{"formula": "beta-Si3N4 (0001) with 6.0 OH and 6.0 NH groups per nm²", "case": "reaction O-H* + MoCp2H2 → O-MoH(C5H5)2* + H2 (MoCp2H2 = bis(cyclopentadienyl)dihydridomolybdenum), at a gas pressure of 10 Pa, in a 1.50 nm² simulation cell", "xc": "transition-state theory on rev-vdW-DF2//r²SCAN+rVV10", "remark": "this method missed its lab check on sticking probabilities; the slab has a lower form; with estimated vibrations", "log10 of the net rate per site in s⁻¹, ignoring competing reactions (150 °C)": -10.0, "log10 of the net rate per site in s⁻¹, ignoring competing reactions (250 °C)": -8.1, "log10 of the net rate per site in s⁻¹, ignoring competing reactions (350 °C)": -6.8, "log10 of the net rate per site in s⁻¹, ignoring competing reactions (450 °C)": -5.8}
{"formula": "amorphous oxide of In and Ga in the atomic ratio 3:1", "case": "O atom (bonded to 4 In at 2.09 to 2.25 Å), pristine structure from quench run 2", "xc": "HSE06 on r²SCAN geometries", "remark": "such values missed their lab check; a learned potential made the glass", "quadrupole coupling C_Q of ¹⁷O [MHz]": -2.68}